the H-transfer step from adsorbed CH₂CH to the Ru(0001) surface, CH₂CH* → C₂H₂* + H* was studied in RPBE//rev-vdW-DF2, where its forward barrier Ea,fwd, referenced to the adsorbed reactant equals 0.43 eV.